- HfSiO₄ (amorphous), reaction Hf-O + HBr → Hf-Br + H-O of one molecule with one Hf-O bond, at one 1.99 Å bond picked for a low transition state, with the attacked Hf bonded to 5 O, and the leaving O to 1 Si and 1 Hf at an angle of 109° to the bond, in the product: r²SCAN+rVV10 (remark: a learned potential made the glass; other bonds change too; the attacked bond doesn't fully break) Bader charge of the attacked Hf 2.57 e, Bader charge of the leaving O -1.48 e, Bader charge of the molecule's Br -0.66 e, Bader charge of the transferred H 0.69 e